an O vacancy with added H near the interface of amorphous HfO2 on amorphous InGa3Zn2O8, 0.2 Å into the amorphous HfO2 from interface 1 by DFT (r2SCAN) (remark: one site in one model; one charge is only metastable; the passivant doesn't stay bonded at the defect; its depth differs with its charge; the same calculation in HSE06 missed its lab check) -> transition level above valence band of amorphous InGa3Zn2O8 (+3/+1) 2.81 eV